First-principles data

According to r2SCAN meta-GGA, Ni9InAl2 (P4/mmm) has a main component V_zz of the EFG tensor at In of 1.60 ×10²¹ V/m², an EFG asymmetry (In) of 0.00, an unsigned quadrupole coupling constant (QCC) of In of 29.9 MHz, a position of the highest-frequency peak in the indium NQR spectrum of 4.99 MHz, a main component V_zz of the EFG tensor at Al of -0.08 ×10²¹ V/m² and an EFG asymmetry (Al) of 0.00.